Computed values

formula; method; remark; result
melt-quenched amorphous 96.4HfO2·3.6Y2O3; r2SCAN with HSE06's shift; a learned potential made the glass; "computed Tauc gap 5.49 eV; n at 633 nm 2.095"
amorphous Si39Al28P28Ba5 oxide; r2SCAN with HSE06's shift; a learned potential made the glass; "computed Tauc gap 7.16 eV; n at 633 nm 1.500"
melt-quenched amorphous 78.4HfO2-13.6Lu2O3-8ZrO2 (mol%); r2SCAN with HSE06's shift; a learned potential made the glass; "computed Tauc gap 5.38 eV; n at 633 nm 2.079"
melt-quenched amorphous 38.5Y2O3-25.4Al2O3-36.1HfO2 (mol%); r2SCAN with HSE06's shift; a learned potential made the glass; "computed Tauc gap 5.61 eV; n at 633 nm 1.916"
melt-quenched amorphous 89.5SiO2·10.5P2O5; r2SCAN with HSE06's shift; a learned potential made the glass; "computed Tauc gap 7.91 eV; n at 633 nm 1.481"
melt-quenched amorphous 66.7TiO2-26.7Nb2O5-6.7Ta2O5 (mol%); r2SCAN with HSE06's shift; a learned potential made the glass; "computed Tauc gap 4.04 eV; n at 633 nm 2.313"
amorphous Ta61Sr39 oxide; r2SCAN with HSE06's shift; a learned potential made the glass; "computed Tauc gap 5.05 eV; n at 633 nm 1.929"
melt-quenched amorphous 42.9Al2O3-48.6MgO-8.6ZrO2 (mol%); r2SCAN with HSE06's shift; a learned potential made the glass; "computed Tauc gap 5.56 eV; n at 633 nm 1.709"
melt-quenched amorphous 90.1SiO2·9.9P2O5; r2SCAN with HSE06's shift; a learned potential made the glass; "computed Tauc gap 7.85 eV; n at 633 nm 1.483"
melt-quenched amorphous 30.7Al2O3-45.8HfO2-23.5SiO2 (mol%); r2SCAN with HSE06's shift; a learned potential made the glass; "computed Tauc gap 5.99 eV; n at 633 nm 1.810"
melt-quenched amorphous SiO0.348N1.101; r2SCAN with HSE06's shift; a learned potential made the glass; "computed Tauc gap 4.76 eV; n at 633 nm 1.924"
amorphous Al86Hf7Si7 oxide; r2SCAN with HSE06's shift; a learned potential made the glass; "computed Tauc gap 5.92 eV; n at 633 nm 1.714"
melt-quenched amorphous Al0.34Y0.34Si0.32O0.992N0.446; r2SCAN with HSE06's shift; a learned potential made the glass; "computed Tauc gap 4.70 eV; n at 633 nm 1.885"
amorphous Hf67Ta21Si12 oxide; r2SCAN with HSE06's shift; a learned potential made the glass; "computed Tauc gap 5.14 eV; n at 633 nm 2.021"
amorphous Si72Y28 oxynitride with 48% N; r2SCAN with HSE06's shift; a learned potential made the glass; "computed Tauc gap 4.63 eV; n at 633 nm 1.915"
melt-quenched amorphous Si0.7Ca0.3O1.258N0.295; r2SCAN with HSE06's shift; a learned potential made the glass; "computed Tauc gap 5.78 eV; n at 633 nm 1.671"
amorphous Sb21Ge19Te60; r2SCAN with HSE06's shift; "a learned potential made the glass; this method failed a lab check: Tauc gap, between like materials"; computed Tauc gap 0.663 eV
melt-quenched amorphous 90.1HfO2·6Ta2O5·3.8Y2O3; r2SCAN with HSE06's shift; a learned potential made the glass; "computed Tauc gap 5.15 eV; n at 633 nm 2.080"
amorphous Hf59Al41 oxynitride with 25% N; r2SCAN with HSE06's shift; a learned potential made the glass; "computed Tauc gap 4.12 eV; n at 633 nm 2.095"
melt-quenched amorphous 30.4Al2O3-29.6B2O3-40SiO2 (mol%); r2SCAN with HSE06's shift; a learned potential made the glass; "computed Tauc gap 6.74 eV; n at 633 nm 1.538"
melt-quenched amorphous 65.2HfO2-24.3SiO2-10.5Al2O3 (mol%); r2SCAN with HSE06's shift; a learned potential made the glass; "computed Tauc gap 5.78 eV; n at 633 nm 1.888"
amorphous Si67Zr17Al9Ca7 oxynitride with 28% N; r2SCAN with HSE06's shift; a learned potential made the glass; "computed Tauc gap 4.58 eV; n at 633 nm 1.815"
amorphous Si83Zr17 oxynitride with 83% N; r2SCAN with HSE06's shift; a learned potential made the glass; "computed Tauc gap 3.56 eV; n at 633 nm 2.123"
melt-quenched amorphous Si48Te52; r2SCAN with HSE06's shift; "a learned potential made the glass; this method failed a lab check: Tauc gap, between like materials"; computed Tauc gap 1.12 eV
melt-quenched amorphous 41.4HfO2-14.9La2O3-29.9SiO2-13.8TiO2 (mol%); r2SCAN with HSE06's shift; a learned potential made the glass; "computed Tauc gap 4.49 eV; n at 633 nm 1.958"
melt-quenched amorphous 79ZrO2·21TiO2; r2SCAN with HSE06's shift; a learned potential made the glass; "computed Tauc gap 4.34 eV; n at 633 nm 2.254"
amorphous Ge53La26Ti21 oxide; r2SCAN with HSE06's shift; a learned potential made the glass; "computed Tauc gap 4.65 eV; n at 633 nm 1.941"
melt-quenched amorphous 52.7Al2O3-36.6TiO2-10.7HfO2 (mol%); r2SCAN with HSE06's shift; a learned potential made the glass; "computed Tauc gap 4.33 eV; n at 633 nm 1.909"
amorphous Ta80Hf13Sc7 oxide; r2SCAN with HSE06's shift; a learned potential made the glass; "computed Tauc gap 4.69 eV; n at 633 nm 2.095"
melt-quenched amorphous 56.2Ta2O5-34.7BaO-9.1Bi2O3 (mol%); r2SCAN with HSE06's shift; a learned potential made the glass; "computed Tauc gap 4.56 eV; n at 633 nm 2.046"
amorphous Al77Si18Zr5 oxide; r2SCAN with HSE06's shift; a learned potential made the glass; "computed Tauc gap 5.57 eV; n at 633 nm 1.691"
melt-quenched amorphous 57.3SiO2-12.4B2O3-15.7TiO2-14.6MgO (mol%); r2SCAN with HSE06's shift; a learned potential made the glass; "computed Tauc gap 4.66 eV; n at 633 nm 1.603"